Computed values

formula, symmetry, case, method, result
rock-salt MgO, -, Ce substituting for Mg (Ce_Mg), r2SCAN, "net atomic charge of Ce from Bader analysis, defect charge state +2 2.24 e; net atomic charge of Ce from Bader analysis, defect charge state +1 1.91 e"
diamond (C), -, Ce on a lattice site (Ce_C), r2SCAN, "net atomic charge of Ce from Bader analysis, defect charge state +2 1.61 e; net atomic charge of Ce from Bader analysis, defect charge state +1 1.59 e; net atomic charge of Ce from Bader analysis, defect charge state 0 1.58 e; net atomic charge of Ce from Bader analysis, defect charge state -1 1.45 e"
sapphire (Al2O3), -, Ce substituting for Al (Ce_Al), r2SCAN, "net atomic charge of Ce from Bader analysis, defect charge state +1 2.35 e; net atomic charge of Ce from Bader analysis, defect charge state 0 2.02 e"
alpha-Si3N4, P31c, "Ce on Si's site, on the 6c site with 4 N neighbours at a mean 1.74 Å", r2SCAN, "net atomic charge of Ce from Bader analysis, defect charge state +1 2.15 e; net atomic charge of Ce from Bader analysis, defect charge state 0 2.13 e; net atomic charge of Ce from Bader analysis, defect charge state -1 1.93 e; net atomic charge of Ce from Bader analysis, defect charge state -2 1.56 e"
zinc indium gallium oxide (ZnInGaO4), R3m, Ce substituting for Ga (Ce_Ga), r2SCAN, "net atomic charge of Ce from Bader analysis, defect charge state +1 2.33 e"